First-principles data

Q: What does N12 give for substitutional zinc on the gallium site (Zn_Ga) in intermetallic HfCuGaAl in Pmmm, No. 47 (1/8 substitution)?
A: The density of states within about 0.4 eV of the Fermi energy is 0.380 states/eV per atom.